DFT results

When a Zn atom (bonded to 5 O at 2.00 to 2.26 Å) in amorphous InGaZnO_x (In/Ga/Zn molar ratio 3/1/2) (defect-free, quenched sample 5) is calculated with HSE06 on r2SCAN geometries (remark: such values missed their lab check; a learned potential made the glass), the electric quadrupole interaction constant C_Q(⁶⁷Zn) is -8.3 MHz.

We ran LAK ΔSCF on r2SCAN geometries on the nearest metal to an H on metal at an O vacancy holding one H (charge +1) in amorphous InGaZnO_x (In/Ga/Zn molar ratio 2/1/2) (remark: not checked against measurements; a learned potential made the glass; without the cell's charged background, about 0.2 eV higher per unit of positive charge; some sites include a lasting rearrangement of the glass) and found that its Zn 2p core-level shift (CLS) averaged over 4 Zn sites and referenced to the mean Zn binding energy in the defect-free film is 0.42 eV, its Zn 2p CLS (min. of 4 Zn sites, site BE minus average Zn BE in the defect-free film) is 0.02 eV and its XPS binding-energy shift of Zn 2p from the zinc average in the defect-free film (highest value among 4 sites where the probed atom is Zn) is 0.67 eV.